Calculated properties

compound; system; method; remark; distance from the attacked Ge to the leaving Se [Å]; distance from the attacked Ge to the molecule's Br [Å]; distance from the molecule's Br to the transferred H [Å]; distance from the leaving Se to the transferred H [Å]
amorphous GeSe2; reaction Ge-Se + HBr → Ge-Br + H-Se of one molecule with one Ge-Se bond, at one 2.44 Å bond picked for a low product, with the attacked Ge bonded to 2 Se, and the leaving Se to 2 Ge at an angle of 94° to the bond, with the molecule beside it, before it reacts; r²SCAN+rVV10; a learned potential made the glass; 2.50; 4.50; 1.51; 2.01